First-principles data

Pt₂AgAu₅ (I4/mmm) (-1% uniaxial deformation along [110]) was studied in r²SCAN, where its computed band gap Eg equals 0.00 eV.

WC-type niobium mononitride (sheared by +3.6% between the [112̄0] and [0001] axes) was studied in SOGGA (remark: without LO-TO splitting), where its highest optical phonon frequency at Γ equals 589 cm⁻¹.

Li7TaO6 (R3) (+2.4% biaxial strain in the (0001) plane) was studied in r²SCAN, where its static εr equals 13.1.

Within HSE, Mg3HgTe4 (P-43m) (-1.5% uniaxial strain along [001]) (remark: without LO-TO splitting) is found to have a highest optical phonon frequency at Γ of 269 cm⁻¹.

Within HSE, Ba₆SSe₃Te₂ (C2/m) is found to have a computed band gap Eg of 2.50 eV.

Ca₂Rh₃As (R3̄m) ((0001) in-plane biaxial strain of -1%) was studied in r²SCAN, where its computed band gap Eg equals 0.00 eV.

rock-salt hafnium monocarbide was studied in SCAN, where its V/N equals 12.3 Å³/atom.

Within PBEsol+SOC, YIn₂S₃ (P3̄m1) (constrained to the YSc₂S₃ lattice) is found to have a density of states N(E) averaged over approximately EF ± 0.2 eV of 0.521 states/eV per atom.

Within PET-OMat-S (machine-learned potential), Cs4SeTe (R-3m) (remark: without LO-TO splitting) is found to have a highest optical phonon frequency at Γ of 86 cm⁻¹.

Within HSE06+BSE, lanthanum vanadate (I4₁/a) (at p = 1.5 GPa) (remark: doubtful) is found to have a lowest direct exciton binding energy of 1.268 eV, an E_opt (first bright exciton) of 3.872 eV and an index of refraction n at a wavelength of 589 nm accounting for electron-hole attraction of 2.241.

TlVOBr₃Cl (P1) was studied in DD-PBE0+SOC, where its computed direct gap Eg,dir equals 1.256 eV.

Within GGA-PBEsol, TaRhAuMn (I4̄m2) is found to have a net spin moment of 0.00 Bohr magnetons per atom.